## SiMe3(NHSiMe3) adsorbed on bare α-quartz SiO2(0001), closed by siloxane bridges, undissociated, 0.70 molecules/nm²
r²SCAN+rVV10 results
deformation energy of the surface: 0.00 eV
deformation energy of the adsorbate: 0.02 eV
adsorbate-slab interaction energy, excluding deformation energies: -0.52 eV
nonlocal vdW term of the adsorption energy: -0.40 eV

## ZnMe2 adsorbed on Si(111), with one H on each top Si atom, undissociated, 0.87 molecules/nm²
r²SCAN+rVV10 results
deformation energy of the surface: 0.00 eV
deformation energy of the adsorbate: 0.00 eV
adsorbate-slab interaction energy, excluding deformation energies: -0.25 eV
nonlocal vdW term of the adsorption energy: -0.18 eV